Calculated properties

[PBEsol on HSE06 geometries] rutile SnO2 (space group P42/mnm), Ag on Sn's site, charge -1, spin 1, about D2h symmetry: total silver spin population = 0.78 electrons, total oxygen spin population = 1.18 electrons, total tin spin population = 0.05 electrons
[DFT-HSE06] tetragonal SrTiO3 (space group I4/mcm), Ag on Ti's site, charge 0, spin 1/2, about C1 symmetry (remark: this charge is never the stable one; some of the distortion may be the host's own): total silver spin population = 0.37 electrons, total oxygen spin population = 0.58 electrons, total strontium spin population = -0.01 electrons, total titanium spin population = 0.06 electrons
[PBEsol on HSE06 geometries] 4H-SiC (space group P63mc), Ag on Si's site, 4H polytype, charge 0, spin 3/2, on the hexagonal site of Si, about C3v symmetry: total silver spin population = 0.47 electrons, total carbon spin population = 2.23 electrons, total silicon spin population = 0.29 electrons
[DD-PBE0 on HSE06 geometries] monoclinic HfO₂, Ag at an interstitial site, charge +2, spin 1/2, about Ci symmetry: total silver spin population = 0.40 electrons, total hafnium spin population = -0.03 electrons, total oxygen spin population = 0.62 electrons